We ran r²SCAN on HSE06 geometries on the N_O–Si_Al center in theta-Al2O3 (charge +1, spin 1/2, on the Al site with 4 O at a mean 1.77 Å and the O site with 3 Al at a mean 1.79 Å, about C1 symmetry, nucleus: Al with 3 O at 1.74 to 1.78 Å and 1 N at 1.86 Å, 1.86 Å from the atom with the most spin) and found that its ²⁷Al quadrupolar coupling constant is 6.65 MHz and its local spin population from Voronoi analysis is -0.001 electrons. When Be on Al's site next to Ge on Al's site in wurtzite AlN [P63mc] (charge +1, spin 1/2, about C1 symmetry, nucleus: Al with 4 N at 1.87 to 1.90 Å, 1.89 Å from the atom with the most spin) is calculated with HSE06 hybrid DFT, the ²⁷Al quadrupolar coupling constant is 5.10 MHz, the asymmetry of the EFG tensor is 0.30, the local spin population from Voronoi analysis is -0.002 electrons, the atomic s spin population ρ_s (PAW sphere) is -0.003 electrons, the integrated p spin density inside the atomic PAW sphere is -0.005 electrons and the d-orbital spin population in the atom's PAW sphere is 0.004 electrons.